Calculated properties

Within r²SCAN+rVV10, BuNH2 adsorbed on hydroxylated monoclinic ZrO2(-111), with 4.5 bridging OH per nm² (coverage 0.75 × 10¹⁴ cm⁻², molecular state) (remark: a bond of the surface opens) is found to have a shortest bond from adsorbate N to surface Zr of 2.40 Å, a shortest donor-H-to-acceptor distance in N-H···O hydrogen bonds from the adsorbate of 1.89 Å, a largest change in C–N bond distance upon adsorption of 0.017 Å and a largest change in N–H bond distance upon adsorption of 0.017 Å.